DFT results

With revPBE, we obtain for the In_Ba defect (site 2 of 2) in trigonal Ba3Zr2HfO9 (#164) (1 in 6) (remark: doubtful: the moment doesn't fit the electron count, so bands are partly filled on this k-mesh) a net spin moment of the cell of 0.875 μB and a largest spin moment on one atom of 0.471 μB. With PBE+D3, we obtain for the Al_Ge defect (site 2 of 3) in monoclinic Ge3Si3N8 (#6) (1 in 6) (remark: doubtful: it includes the strain energy of another functional's geometry) a substitution energy of -1.67 eV. Calculations on tetragonal SnSi (#119) with PBE yield a volume of 21.9 Å³/atom. With PBE, we obtain for the (100) surface of Ni2MnGa (I4/mmm) (3.8 Å film) a surface energy of 1.73 J/m2. As measured, the (110) surface of GaP (F-43m) has a surface energy of 1.9 J/m² (zinc-blende, (110) face). Calculations on the (110) surface of zinc-blende GaP (F-43m) (9.6 Å film) with PET-OMat-S+D3(BJ) (machine-learned potential) yield a surface energy of 1.03 J/m2. Calculations on orthorhombic PtSn4 (#68) with PET-MAD-S 1.6 (machine-learned potential) yield a formation energy of -0.22 eV/atom. With PBEsol, we obtain for a (110) film of IrCuAl2 (about 8 Å thick, with Ti for the outermost Al) a mean distance to the nearest neighbour of 2.528 Å, a height between the outermost atoms of 6.688 Å and a distance from a replaced site to the nearest atom of the rest of the film of 2.552 Å. Calculations on the (001) facet of fcc Al (10.1 Å film) with r2SCAN yield a density of states within about 0.2 eV of the Fermi level of 0.441 states/eV per atom. With PBEsol, we obtain for the (100) facet of orthorhombic RuAsP (#31) (7.3 Å film) a work function of 4.59 eV. With optB88-vdW, we obtain for trigonal PtSeTe (#156) a volume of 24.2 Å³/atom. Calculations on the (010) facet of orthorhombic W2GeSi3 (#65) (4.0 Å film) with PBEsol yield a work function of 4.51 eV. Calculations on ScAl3O6 (R3) with SevenNet-l3i5 (machine-learned potential) yield a volume of 9.5 Å³/atom. Calculations on a (100)-oriented slab of ZrTiO4 (about 8 Å thick, with Se for the outermost O) with PBE yield a mean distance to the nearest neighbour of 1.970 Å, a height between the outermost atoms of 9.199 Å and a distance from a replaced site to the nearest atom of the rest of the film of 2.587 Å. With PBE, we obtain for the (11-20) facet of trigonal CuInO2 (#156) (7.0 Å film) a mean distance to the nearest neighbour of 1.992 Å, a distance between the film's outermost nuclei of 5.628 Å and a shortest distance between two atoms of 1.865 Å. With r2SCAN, we obtain for monoclinic CsKSe3 (#8) (remark: doubtful: it includes the strain energy of another functional's geometry) a formation energy of -0.94 eV/atom. With PBE+D3(BJ), we obtain for cubic Ag8SO3 (#216) a mean electron effective mass of 0.45 m_e.